Simulation summary

N2 molecule at an interstitial site in amorphous InGaZnO with an In:Ga:Zn ratio of 3:2:1, charge 0, as an N2 molecule, with N bonded to no metal, and N bonded to no metal; DFT-r2SCAN (remark: a learned potential made the glass); mean Bader charge of that N: -0.04 e